Simulation summary

DD-PBE0 on HSE06 geometries predicts that a Si–Ti defect pair (Si_C–Ti_Si) in 4H-SiC (P63mc, no. 186) (4H, charge +1, S = 1/2, quasi-cubic C and Si sites, approx. C_3v symmetry) has a net spin on all the C atoms of 0.31 electrons, a net spin on all the Si atoms of 0.49 electrons and a net spin on all the Ti atoms of 0.20 electrons.